| Compound | Space group | Case | Theory | Remark | Result |
|---|---|---|---|---|---|
| pseudomorphic Al0.25Ga0.75N on GaN(0001) | - | Ga atom (bonded to 3 N at 1.96 to 2.00 Å; 1.9 Å from the defect's centre; 1.6 Å into the GaN from the interface at the N face (000-1) of GaN) at an N vacancy (charge 0; spin moment 1 μB; 0.9 Å into the GaN from the interface at the N face (000-1) of GaN) in a stack | HSE06 ΔSCF | atoms' shifts narrowly missed their lab check; one small model of the interface; the alloy is an ordered stand-in; the mean of any spin-split line | Ga 2p core-level shift relative to the mean binding energy inside defect-free GaN -0.29 eV |
| CH<sub>3</sub>CH<sub>2</sub>CHC* dissociation to CH<sub>3</sub>CHCHC* + H* on the NiAl(110) surface exposing both Al and Ni | - | - | harmonic transition-state theory on RPBE//rev-vdW-DF2 | - | decadic logarithm of the forward rate coefficient in s⁻¹ at 200 °C 1.1; decadic logarithm of the forward rate coefficient in s⁻¹ at 300 °C 3.1; decadic logarithm of the forward rate coefficient in s⁻¹ at 400 °C 4.5; log10 of the reverse reaction rate per site in s⁻¹ at unit coverages and 300 °C 7.3 |
| gas-phase reaction Fe(mmp)3 → Fe(mmp)2 + mmp | - | mmp: 1-methoxy-2-methyl-2-propoxo | ωB97M-V//PBE0-D3(BJ) | not checked against measurements | BDE at 298 K 257.4 kJ mol⁻¹; Gibbs free energy change of the reaction at 298 K and 1 bar 192 kJ mol⁻¹; Gibbs free energy change of the reaction at 500 K and 1 bar 145 kJ mol⁻¹; Gibbs free energy change of the reaction at 700 K and 1 bar 99 kJ mol⁻¹ |
| quartz (silicon dioxide) | P3<sub>2</sub>21, No. 154 | N–Cu defect pair (N<sub>O</sub>–Cu<sub>i</sub>), minimum-energy configuration at every charge state | HSE06 | not checked against measurements | (1+/2+) CTL above the VBM 0.66 eV |
| reaction TiCpCl3* → TiCpCl2* + Cl* on Al-terminated Al3Ti(110) | - | - | optB88-vdW//rev-vdW-DF2 | this method puts whole depositions too far uphill | energy of reaction with all species adsorbed separately -0.75 eV |
| the reaction Mo(C6H6)* → Mo* + C6H6* on Mo(110) precovered with 4.5 CN per nm² | - | 1.12 nm² cell | r2SCAN+rVV10//rev-vdW-DF2 | the same calculation in rev-vdW-DF2 missed its lab check on clean surfaces' barriers; the layer rearranges into a higher form than its reference, and a lower one may exist; only an estimate, as no saddle converged | reaction barrier measured from the adsorbed reactant 2.66 eV; E<sub>a</sub> of the reverse step, with the products adsorbed apart as the reference 2.28 eV |
| AlB2-type niobium diboride | - | - | rev-vdW-DF2 | - | atomic volume 9 Å³/atom |
| hydrogen-passivated Si<sub>0.5</sub>Ge<sub>0.5</sub>(100)-2×1 surface (one H on each dimer atom) | - | C atom (bonded to 3 H and N; one of 2 alike) of intact adsorbed 1,3-dimethylimidazol-2-ylidene, θ = 0.82 nm⁻² | r2SCAN on r2SCAN+rVV10 geometries | one random arrangement of the alloy; at best metastable, as a reacted form is lower; a bond of the surface opens | Q<sub>Bader</sub> of C (ground state) 0.34 e; net Bader charge of the core-ionized carbon atom, core-hole charge included -0.76 e; increase in the adsorbate's Bader electron population with the core hole (an overestimate of the charge transfer) 0.18 |
| non-crystalline In–Ga–Zn oxide with [In]:[Ga]:[Zn] = 1:2:1 | - | O atom (neighbours Zn at 1.93 Å (which has 4 O), Zn at 1.94 Å (4 O), Zn at 2.01 Å (4 O), Ga at 2.02 Å (5 O)), defect-free quenched configuration #4, spectral broadening 1 eV, measured ZnO peak used as the energy calibration standard | LAK with a full core hole on r2SCAN geometries | not checked against measurements; a learned potential made the glass | X-ray absorption cross-section σ at O K-edge peak 1 of 3 1.04 Mb; peak absorption cross section at the oxygen K edge (2nd peak out of 3) 0.98 Mb; O K-edge XANES intensity at the top of peak 3 of 3 (as a cross section) 0.53 Mb |
| electron-impact fragmentation of AlCl2(SH) gas into the cation AlCl(SH)⁺ and the atomic anion Cl⁻ | - | - | CCSD(T)//ωB97X-D3(BJ) | not checked against measurements | thermodynamic threshold energy at 0 K 8.94 eV |
| CH<sub>3</sub>CH(CH<sub>3</sub>)NCH<sub>2</sub>(a) → CH<sub>3</sub>CH(CH<sub>3</sub>)NCH(a) + H(a) on the Ni(111) facet | - | - | harmonic transition-state theory on optB88-vdW//rev-vdW-DF2 | the same calculation in rev-vdW-DF2 missed its lab check on barriers | decadic logarithm of the forward rate coefficient in s⁻¹ at 200 °C 10.7; decadic logarithm of the forward rate coefficient in s⁻¹ at 300 °C 11.2; decadic logarithm of the forward rate coefficient in s⁻¹ at 400 °C 11.5; log10 of the reverse reaction rate per site in s⁻¹ at unit coverages and 300 °C 6.8; log10 γ at 300 °C, γ = reaction probability per gas-surface collision 0.0 |
| reaction Ir(hfac)* → Ir(CF3C(O)CC(CF3)O)* + H* on Ir(111) | - | hfac: hexafluoroacetylacetonate | r2SCAN+rVV10//rev-vdW-DF2 | this method puts whole depositions too far uphill | energy of reaction with all species adsorbed separately -0.38 eV |
| bare copper(111) | - | reaction HfCp(NMe2)3 → C11H22HfN3* + H* (by C-H scission; HfCp(NMe2)3 = (cyclopentadienyl)tris(dimethylamido)hafnium) at a full inhibitor layer of hexanethiol (bound by HexSH → C6H13S* + ½ H2; 6.1 per nm²), A = 1.48 nm², P = 10 Pa | transition-state theory on rev-vdW-DF2//r2SCAN+rVV10 | not checked against measurements; a surface atom is drawn up, over an unknown barrier; from a constrained structure, not a true saddle; its electronic state is in doubt; the final products' energy is unknown; with estimated vibrations | log10 of net reaction events per site per second at 150 °C, disregarding competing reactions -53.1; log10 of net reaction events per site per second at 250 °C, disregarding competing reactions -43.5; log10 of net reaction events per site per second at 350 °C, disregarding competing reactions -36.9 |
| tetragonal BTO | - | As incorporated on the O sublattice, site 1b, first coordination shell 2 × Ti, average site–Ti distance 2.05 Å | r2SCAN with HSE06 band edges | the perfect host is probably unstable at 0 K; a charge may not be stable; such peaks were too low in GaN; this method missed its lab check on levels | PL band maximum ħω_max for radiative capture of a VBM hole in charge state -1 1.68 eV |
| amorphous ternary oxide containing indium and zinc in a mole ratio of 1 to 1 | - | O atom (bonded to 2 In and 2 Zn; 2.33 Å from the defect) at interstitial H (charge +1; as a hydroxyl; nearest metals Zn at 2.5 Å, In at 2.6 Å, In at 2.6 Å, Zn at 2.6 Å and Zn at 2.9 Å) | r²SCAN | such values missed their lab check; a learned potential made the glass; includes a lasting rearrangement of the glass | ¹⁷O quadrupole coupling C_Q (eQV_zz/h) 2.66 MHz; electric-field-gradient (EFG) asymmetry η 0.51 |
| C | Fd-3m | As on C's site next to a vacancy of C, charge +1, spin 1, about D3d symmetry | HSE06 | - | total spin population on the As atoms -0.03 electrons; total spin population on the C atoms 2.03 electrons |
| the reaction NbBr5* + Si* → NbBr4* + SiBr* on Si-terminated NbSi2(10-12) | - | - | RPBE//rev-vdW-DF2 | further bonds break past the saddle | E<sub>act</sub> vs. separately adsorbed reactants 0.52 eV |
| θ-TaN | P-6m2 | Sb on Ta's site | PBEsol | a doubtful electronic state; not checked against measurements | lowest eigenvalue of the elastic dipole tensor (positive for lattice expansion) 7.6 eV; second-largest principal component of the elastic dipole tensor (positive if the defect expands the lattice) 7.6 eV; largest principal value of the elastic dipole tensor (positive for lattice expansion) 17.5 eV |
| HfO<sub>2</sub>, polar orthorhombic phase (Pca21) | - | (001) film, -3% biaxial strain, homogeneous switching via the tetragonal phase | PBEsol | not checked against measurements | ferroelectric switching energy barrier 84.5 meV per formula unit; spontaneous polarization P<sub>s</sub> (half the switched charge along c) 63.6 μC/cm2 |
| CHCHCHCCH adsorbed on the Al-terminated θ-CuAl<sub>2</sub>(001) surface | - | - | RPBE//rev-vdW-DF2 | the same calculation in rev-vdW-DF2 missed its lab check | E<sub>f</sub> (vs. CH<sub>4</sub>(g), H<sub>2</sub>(g)) 6.70 eV |
| the reaction CHNC* → CH* + CN* on Ni-terminated δ-Ni2Si(100) (axes b < a < c) | - | - | RPBE//rev-vdW-DF2 | not checked against measurements | energy of reaction with all species adsorbed separately -0.42 eV |
| the reaction SiH2Cl2* → SiHCl2* + H* on Si-terminated C54-TiSi2(111) precovered with 8.8 Br per nm² | - | 1.36 nm² cell | harmonic transition-state theory on RPBE//rev-vdW-DF2 | the surface itself rearranges; the layer rearranges into a lower form than its reference; the layer has a lower arrangement that the search missed; counts from the reactant's rearranged layer; the top may be too high, as its layer is in a higher form than the reactant's; the search may have missed a lower arrangement of the layer; may include a further rebuilding of the surface; the layer is metastable; the reactant is unbound in this method, so this means little | decadic logarithm of the forward rate coefficient in s⁻¹ at 200 °C -18.1; decadic logarithm of the forward rate coefficient in s⁻¹ at 300 °C -12.9; decadic logarithm of the forward rate coefficient in s⁻¹ at 400 °C -9.2 |
| P solute atom at the [001] symmetric tilt Σ5 (310) grain boundary in face-centred cubic Rh | - | Γ = 1/0.91 atoms/nm² | RPBE | only its sign in r2SCAN was checked against measurements | change in Griffith work of interfacial separation per solute atom (Rice-Wang, negative if embrittling), solute at the energetically preferred site on either fracture surface -0.67 eV |
| RuAl | Pm-3m | in hydrostatic tension | RPBE | not checked against measurements; in r2SCAN an instability sets in before the peak | theoretical strength in hydrostatic tension at the first true-stress peak 31.1 GPa; nominal mean linear strain at the stress peak 14 % |